crystal  symmetry  system  theory  reflectance at 589 nm [%]  refractive index at 589 nm  extinction coefficient at 589 nm  refractive index at 193 nm  extinction coefficient at 193 nm
Ag1 Au2 Bi2 In1  P-4m2  -  SCAN  68.81  1.959  4.045  0.978  1.812
Cd1 In1 Si2 Sr4  Pmm2  1/1 SL  r2SCAN-L  44.01  2.720  2.365  0.995  1.553
Nb1 Ni1 Pd1  Pmmm  1/1 SL  MS-PBEl  55.92  4.138  3.340  1.139  2.436